Calculated properties

compound & space group & method & remark & lowest plasmon energy (best-conducting or mean polarization) [eV] \\
\hline
ordered TbTe$_{0.25}$S$_{0.75}$ & P6$_3$/mmc, #194 & r2SCAN+rVV10, for the best-conducting or the mean polarisation & above a zero of ε1 at 2.89 eV that is too damped to count & 17.89 \\
Ga$_{10}$Hf$_{11}$ & I4/mmm, #139 & r2SCAN, for the best-conducting or the mean polarisation & above a zero of ε1 at 0.31 eV that is too damped to count & 17.12 \\
CaSb2 & C2/m & r2SCAN+rVV10, for the best-conducting or the mean polarisation & above a zero of ε1 at 0.76 eV that is too damped to count & 13.43 \\
Cu$_3$Th & Cmcm, #63 & r2SCAN, for the best-conducting or the mean polarisation & above a zero of ε1 at 4.75 eV that is too damped to count & 13.93 \\
RhSi & Pnma, #62 & r2SCAN, for the best-conducting or the mean polarisation & above a zero of ε1 at 1.20 eV that is too damped to count & 21.43 \\
N$_4$Sc$_3$Ti & Pm-3m, #221 & r2SCAN, for the best-conducting or the mean polarisation & - & 1.57 \\
Mo$_5$Nb & Cmmm, #65 & r2SCAN, for the best-conducting or the mean polarisation & above a zero of ε1 at 2.09 eV that is too damped to count & 11.15 \\
BrCo$_2$La$_2$ & P-6m2, #187 & r2SCAN, for the best-conducting or the mean polarisation & above a zero of ε1 at 0.78 eV that is too damped to count & 10.16 \\
N$_2$SmTa & P6$_3$/mmc, #194 & r2SCAN, for the best-conducting or the mean polarisation & above a zero of ε1 at 0.45 eV that is too damped to count & 3.07 \\
HfNTa & P4/nmm, #129 & r2SCAN, for the best-conducting or the mean polarisation & above a zero of ε1 at 2.68 eV that is too damped to count & 15.83 \\
CuSmSn & P6$_3$/mmc, #194 & r2SCAN, for the best-conducting or the mean polarisation & above a zero of ε1 at 0.60 eV that is too damped to count & 13.37 \\
Hf$_5$NSi$_3$ & P6$_3$/mcm, #193 & r2SCAN, for the best-conducting or the mean polarisation & above a zero of ε1 at 0.68 eV that is too damped to count & 19.25 \\